When monoclinic LuWO₄ [P2/c, #13] (under 20 GPa) is calculated with HSE06 hybrid DFT, the V/N is 10.7 Å3/atom.
When tetragonal fluorine (F) [I4/m, #87] is calculated with r²SCAN+D3(BJ) (remark: doubtful), the V/N is 15.8 Å3/atom.
When In3Al2P3As2 [R3m] (at 1.5 GPa) is calculated with HSE06 hybrid DFT, the V/N is 24.1 Å3/atom.
When trigonal ordered ZrS₁.₅Te₀.₅ [P3m1, #156] is calculated with rVV10, the V/N is 25.4 Å3/atom.